DFT results

Task: estimate the VASP (HSE06 single points, Freysoldt) result for threefold-coordinated oxygen vacancy adjacent to Sn in polar HfO₂ at Δμ(O) = −2 eV.
Answer: thermodynamic trap depth for the first electron 3.30 eV, optical ionisation energy of the first captured electron 4.88 eV and E_B 0.129 eV